Calculated properties

- SrHfO3 [Pnma], (001) surface: r2SCAN surface energy 1.43 J/m2
- Nd6Mg3O2N2Se6F2 [P-1]: r2SCAN volume 20.3 Å³/atom